- Ba₂YMn₃O₇ [Pmmm]: PBE+U length of lattice vector a 3.923 angstrom, b 4.083 angstrom, length of lattice vector c 11.85 angstrom
- PdAu₂In₃ [R3m], pressure: 2 GPa: r2SCAN length of lattice vector a 4.512 angstrom, length of lattice vector c 22.13 angstrom, density 10.79 g cm⁻³, average distance from each atom to its closest neighbor 2.713 angstrom, distance from indium to the closest atom in its first coordination shell 2.678 angstrom, distance from In to its farthest first-shell neighbor 3.354 angstrom
- Ga5Al3P4As4 [R3m], +2% biaxial strain in the (10-10) plane: PBEsol length of lattice vector a 3.916 angstrom, length of lattice vector c 78.58 angstrom, density 4.010 g cm⁻³, average distance from each atom to its closest neighbor 2.411 angstrom, distance from arsenic to the closest atom in its first coordination shell 2.431 angstrom, distance from As to its farthest first-shell neighbor 2.494 angstrom
- CdSn₃O₄, 2D slab: PBEsol length of lattice vector a 4.204 angstrom, b 7.215 angstrom, average distance from each atom to its closest neighbor 2.169 angstrom, thickness excluding van der Waals radii 2.283 angstrom